compound & symmetry & theory & result \\
\hline
IrCo2Ga3 & No. 123 & PBEsol & lattice constant a 2.924 Å; lattice parameter c 8.601 Å; crystallographic density Dx 11.72 g/cm³; average nearest-neighbor distance ⟨dNN⟩ 2.493 Å; shortest nearest-neighbor distance 2.469 Å \\
ZrSnHf2Si2O12 & No. 5 & MACE-MPA-0 (machine-learned potential) & V/N 20.6 Å^3/atom \\